{"formula": "the reaction cyclo[C(CC)CCC(CH3)(O)CHCH]* → CH3C(O)CHCHC(CC)CC* on Ru(10-11)", "xc": "harmonic transition-state theory on RPBE//rev-vdW-DF2", "lg(k_fwd/s⁻¹) at 200 °C": 3.7, "lg(k_fwd/s⁻¹) at 300 °C": 5.4, "lg(k_fwd/s⁻¹) at 400 °C": 6.6, "log10 k_b(300 °C) in s⁻¹, backward reaction": 1.8}
{"formula": "reaction MoH2(EtCp)2* + O* → MoH2(EtCp)* + cyclo[C(CH2CH3)(O)CHCHCHCH]* on Mo(110)", "xc": "harmonic transition-state theory on RPBE//rev-vdW-DF2", "remark": "the saddle is only one stage's, and another may be higher; the barrier may be too low, as DFT didn't follow the whole path; DFT didn't follow the whole path", "log10 of the forward reaction rate per site in s⁻¹ at unit coverages and 200 °C": -9.5, "log10 of the forward reaction rate per site in s⁻¹ at unit coverages and 300 °C": -5.7, "log10 of the forward reaction rate per site in s⁻¹ at unit coverages and 400 °C": -3.0, "log₁₀(k_−1/s⁻¹), reverse step, per site with θ = 1 for each reacting adsorbate, T = 300 °C": 3.0}
{"formula": "reaction Rh(CH2CHCHCH2)(Cp)* → Rh(CH2CHCHCH)(Cp)* + H* on Rh(111)", "xc": "harmonic transition-state theory on RPBE//rev-vdW-DF2", "remark": "DFT didn't follow the whole path", "lg(k_fwd/s⁻¹) at 200 °C": 4.3, "lg(k_fwd/s⁻¹) at 300 °C": 5.7, "lg(k_fwd/s⁻¹) at 400 °C": 6.7, "log₁₀(k_−1/s⁻¹), reverse step, per site with θ = 1 for each reacting adsorbate, T = 300 °C": -1.0, "log10 of the reaction probability per gas-surface collision at 300 °C": -6.9}